First-principles data

| compound | system | theory | remark | result |
|---|---|---|---|---|
| a free-standing (110) film of 6 cation layers cut from tetragonal (P42/nmc) Hf0.5Zr0.5O2 | indexed on a 3.6 × 3.6 × 5.2 Å cell, Hf and Zr in alternate planes, at +1.5% biaxial strain, bare, held to its symmetry | r2SCAN+rVV10 | not checked against measurements | in-plane stress along the 5.14 Å cell edge in the bulk crystal at the same strain (tensile positive) 7.26 GPa; in-plane stress perpendicular to the 5.14 Å cell edge in the bulk crystal at the same strain (tensile positive) 4.95 GPa; σ12 magnitude for bulk material strained to match the film (axis 1 along the 5.14 Å cell edge, axis 2 in-plane) 0.00 GPa |
| parallel bilayer of H-MoTe2 midway between AbA BcB and AbA CaC stacking | site order: bottom to top, uppercase = anion | HSE06-D3(BJ) on r2SCAN+rVV10 geometries | not checked against measurements; sensitive to the layer spacing, which this method didn't relax | energy relative to AbA BcB stacking 41.66 meV per unit cell |
| Σ7 (111) twist grain boundary in fluorite CoSi2 | - | RPBE | not checked against measurements; may include another fault beside the boundary; a lower structure may exist | W_sep (work of separation) 1.72 J m-2 |
| amorphous SiO2 with 4.1×10¹⁴ OH/cm² | H2 adsorbed on a full inhibitor layer of hexamethyldisilazane (bound by SiMe3(NHSiMe3) + H* → SiC3H9* + SiC3H11N; 2.8 per nm²), 1.45 nm² supercell | r2SCAN+rVV10 | this method missed its lab check on layers' densities and losses; one patch of a glass that a learned potential made; the slab has a lower form | molecular adsorption energy (negative if bound) -0.03 eV |